Computed values

Calculations on La2Lu2S4TeSe in C2 with rev-vdW-DF2 yield an E_f of -2.02 eV/atom.
Calculations on InGa5B2As8 in R3m, rhombohedral with MS-PBEl (remark: doubtful: it includes the strain energy of another functional's geometry) yield an E_f of -0.09 eV/atom.
With r2SCAN, we obtain for Ga2Al2P3Sb in R3m an E_f of -0.45 eV/atom.
Calculations on Ca4LaY3Zn4 in Cm with r2SCAN yield an E_f of -0.18 eV/atom.
Calculations on SnHgS2 in P3m1 with PBEsol (remark: doubtful: it relaxed to a cell whose proportions differ from the given one's by over 8%) yield an E_f of -0.27 eV/atom.
Calculations on Cu2GeCl6 in R-3 with r²SCAN+D3(BJ) yield an E_f of -0.81 eV/atom.
Calculations on GaB2P2Sb in P3m1, trigonal with vdW-DF3-opt2 yield an E_f of 0.05 eV/atom.
With PET-MAD-S 1.6+D3(BJ) (machine-learned potential), we obtain for Sb2STeSe in P2/m, monoclinic an E_f of -0.26 eV/atom.
With N12, we obtain for LiAlI4 (lithium tetraiodoaluminate) in I-4, tetragonal (remark: doubtful: it relaxed to a cell whose proportions differ from the given one's by over 8%) an E_f of -0.82 eV/atom.
Calculations on V2Pt3 in I4/mmm, tetragonal with PET-OMat-S (machine-learned potential) yield an E_f of -0.55 eV/atom.
With rev-vdW-DF2, we obtain for Sn3Sb2 in P-3m1, trigonal (remark: doubtful: it includes the strain energy of another functional's geometry) an E_f of 0.10 eV/atom.
Calculations on Zr6HfAl in P-6m2 with HSE06 yield an E_f of -0.11 eV/atom.
Calculations on K2ScF5 in P4/mmm, tetragonal with LDA yield an E_f of -3.55 eV/atom.
With SevenNet-0 (machine-learned potential), we obtain for HfTi2PtS8 in C2/m, monoclinic an E_f of -1.07 eV/atom.
Calculations on Ru2AlNi in Pmm2, orthorhombic with HSE06 (remark: doubtful: it includes the strain energy of another functional's geometry) yield an E_f of -0.23 eV/atom.
With rVV10, we obtain for MnMo3S8 in R-3m, rhombohedral an E_f of -0.66 eV/atom.
With PBEsol, we obtain for Sc4HfCd in P4/mmm, tetragonal an E_f of -0.07 eV/atom.
Calculations on MnFe7N2 in I4/mmm, tetragonal with PBEsol (remark: doubtful) yield an E_f of -0.12 eV/atom.
Calculations on Ba2SiS4 (barium thiosilicate) in P21/m, monoclinic with r2SCAN yield an E_f of -1.92 eV/atom.
Calculations on Bi4P2S3 in P-3m1, trigonal with PET-MAD-S 1.6+D3(BJ) (machine-learned potential) yield an E_f of -0.21 eV/atom.
Calculations on VRhGe in F-43m, cubic with PBEsol yield an E_f of -0.43 eV/atom.
Calculations on ZrTiSe2Te2 in P2/m with LDA yield an E_f of -1.03 eV/atom.
With PBEsol, we obtain for Pt2PdCu3 in P4/mmm, tetragonal an E_f of -0.11 eV/atom.
Calculations on HfTiSb in P4/nmm, tetragonal with OFR2 (remark: doubtful: it includes the strain energy of another functional's geometry) yield an E_f of -0.55 eV/atom.
Calculations on Al3N2P in P3m1 with RPA@r²SCAN yield an E_f of -1.00 eV/atom.
Calculations on Zr2ZnSi in P4/mmm with MACE-MPA-0 (machine-learned potential) yield an E_f of -0.40 eV/atom.
Calculations on NaMgIrH6 in F-43m, cubic with MACE-MPA-0 (machine-learned potential) yield an E_f of -0.44 eV/atom.
With r²SCAN+D3(BJ), we obtain for InGa6Sb5As2 in R3m, rhombohedral (remark: doubtful: it includes the strain energy of another functional's geometry) an E_f of -0.25 eV/atom.
With PET-OMat-S (machine-learned potential), we obtain for ZrTa2Mo6 in P-31m an E_f of -0.05 eV/atom.
Calculations on Fe4PdPt3 in I4/mmm, tetragonal with r2SCAN yield an E_f of -0.30 eV/atom.
With MS-PBEl, we obtain for YPtAuAg in I-4m2, tetragonal an E_f of -0.66 eV/atom.
Calculations on IrRhIn2 in Pmmm, orthorhombic with HSE06 (remark: doubtful: it includes the strain energy of another functional's geometry) yield an E_f of -0.44 eV/atom.